DFT results

With LDA, we obtain for a freestanding sheet of ordered In0.5Ga0.5Se in P-3m1 (3 layers) (remark: doubtful) an E_vac − E_CBM of 4.9 eV.

Calculations on HfW2CrN2 in P4mm with PET-OMat-S (machine-learned potential) yield a Voigt–Reuss–Hill shear modulus of 145.1 GPa, a VRH-averaged elastic modulus E of 372.8 GPa, an elastic stiffness constant C11 of 456.9 GPa, an elastic stiffness constant C12 of 273.1 GPa, an elastic stiffness constant C13 of 169.9 GPa and an elastic stiffness constant C33 of 466.1 GPa.

Calculations on La5Sn3Cl in P6_3/mcm with MACE-MPA-0 (machine-learned potential) yield an E_form of -1.1 eV atom⁻¹.

Calculations on a (010) slab of Ge3Si6C in Cm (3.8 Å film) with PBE yield an ionization potential (IP) of 5.0 eV.

With PBE+D3(BJ), we obtain for a (11-20) slab of AgAl in P-6m2 (5.9 Å film) a workfunction of 4.1 eV.

Calculations on a Si-for-Ga substitution (Si_Ga) in In5Ga2AlSb8 in Amm2 (1 in 4) with optB88-vdW yield a computed energy gap between occupied and unoccupied states of 0.000 eV.

With PBE, we obtain for a (0001) slab of FeCo2 in P-3m1 (6.2 Å film) a net magnetization of 2.0 μ_B/atom.

With PBE, we obtain for a Zn-for-Ga substitution (Zn_Ga) in a sheet of ordered In0.5Ga0.5Te (1 in 9) (remark: doubtful) a total magnetic moment per cell of 0.500 μ_B and a maximum spin magnetic moment on a single atom of 0.036 μ_B.

Calculations on a (0001) slab of ilmenite-type MgSiO3 (4.6 Å film) with HSE06@PBE yield a computed min. direct gap of 4.801 eV. Experiment gives bulk MgSiO3 (enstatite, Pbca) a band gap of 8.8 eV (300 K, normal-incidence specular reflectance).

Calculations on ordered CdSe0.5Te0.5 in P3m1 with r2SCAN yield a computed largest energy gap near the Fermi level of 0.581 eV and a computed energy gap between occupied and unoccupied states of 0.581 eV.

Calculations on AlGa4P4Sb in Cm with PBE (remark: doubtful) yield an average electron effective mass of 0.10 m0.

With PBE, we obtain for a (101) slab of Cu2TlTe2 in I4/mmm (3.9 Å film) a surface energy γ of 0.2 J m-2.